Computed values

## Y₂Sc₂Se₃S (Pm)
DFT-r2SCAN results
D_calc: 5.166 g/cm^3
mean nearest-neighbour (NN) spacing: 2.680 Å
lattice constant a: 6.673 Å
b: 3.838 Å
lattice constant c: 7.096 Å
interaxial angle β in the conventional cell: 108.3 deg

## Mg₃Zn₃S₂Te₄ (P1)
HISS results
CBM effective mass: 0.20 m_0

## Sr2ZnBiAs (Cmc21)
PET-OMat-S+D3(BJ) (machine-learned potential) results
cell volume per atom: 30.1 Å3/atom

## CuPO₂ (I-42d)
DFT-HSE06 results
remark: doubtful: it relaxed to a cell whose proportions differ from the given one's by over 8%
formation energy per atom: -0.24 eV atom⁻¹

## LiMg₂Hf₃Ir₆ (Immm)
DFT-r2SCAN results
remark: without LO-TO splitting
top zone-centre optical mode: 407 cm⁻¹

## RbTlSb₂S₄ (C2)
DFT-HSE06 results
remark: doubtful: it relaxed to a cell whose proportions differ from the given one's by over 8%; without LO-TO splitting
top zone-centre optical mode: 348 cm⁻¹

## La3YO (Pm-3m), at 2 GPa
DFT-r2SCAN results
lattice constant a: 5.132 Å
D_calc: 6.408 g/cm^3
mean nearest-neighbour (NN) spacing: 2.779 Å
shortest bond length from O to its first coordination sphere: 2.566 Å
distance from oxygen to the furthest atom in its first coordination sphere: 2.566 Å
volumetric change: -3.480 %

## Ti₂Nb₂SeS (Imma), +3.38% shear strain between [010] and [001]
HSE12s results
N(E) within ~0.4 eV of E_F: 0.465 states/eV per atom